At the r²SCAN+rVV10 with HSE06 band edges level, perovskite LaLuO₃ (001)/half-Heusler LiZnN (110) shows a valence band offset of LaLuO₃ with respect to LiZnN of -2.01 eV and a conduction band offset of LaLuO₃ with respect to LiZnN of 2.65 eV.
At the r²SCAN+rVV10 with HSE06 band edges level, a hexagonal Pd₂Ge (101̄0) contact on trigonal SrMg₂N₂ (101̄1) (remark: this method failed a lab check: a barrier's change between two metals on one substrate) shows an n-type Schottky barrier height of 1.62 eV and a p-type Schottky barrier height of 1.33 eV.
At the r²SCAN+rVV10 with HSE06 band edges level, the Fe (110)/ZnO (112̄0) (wurtzite type) interface shows an n-type Schottky barrier height of -0.04 eV.
At the r²SCAN+rVV10 level, hexagonal InN (112̄0) on top of hexagonal AgCoO₂ (101̄0) shows a work of separation of 0.92 J/m2, a shortest interatomic distance across the interface of 2.04 Å and an interface dipole (ID) of -0.21 eV.